First-principles data

Rh + Pt system (two neutral atoms in free space), lowest-energy state found, with respect to the isolated atoms
functional: scalar-relativistic PBE0
remark: not checked against measurements
interaction energy (0.4 Å apart): 7888.9 eV
interaction energy (0.45 Å apart): 5471.0 eV
interaction energy (0.5 Å apart): 3891.7 eV
interaction energy (0.6 Å apart): 2122.8 eV
interaction energy (0.7 Å apart): 1219.2 eV
interaction energy (0.8 Å apart): 709.0 eV